| compound | system | functional | remark | result |
|---|---|---|---|---|
| InGaZnO4 (amorphous, low density, 5.24 g/cm³) | O atom (neighbours Ga at 1.83 Å (which has 4 O), Zn at 1.93 Å (4 O), Zn at 1.95 Å (4 O)), melt-quench model no. 8, without defects | LAK ΔSCF on r²SCAN geometries | not checked against measurements; a learned potential made the glass | core-electron binding energy shift ΔCEBE of O 1s from the O mean in the defect-free film 0.06 eV |
| hydroxylated α-cristobalite SiO2(101) (single silanols, 4.9 OH/nm²) | O atom (in C3H9HfO3; bonded to C and Hf; accepting an H bond from O; one of 3 alike) of the adsorbed product of the step O-H* + Hf(OMe)4 → O-Hf(OMe)3* + MeOH, adsorbed at an areal density of 0.61/nm² | HSE06 ΔSCF on r²SCAN+rVV10 geometries | not checked against measurements; the product may have lower forms | O 1s core-level shift (CLS) from the O with bonded neighbors C and Hf in an isolated Hf(OMe)4 molecule 0.32 eV |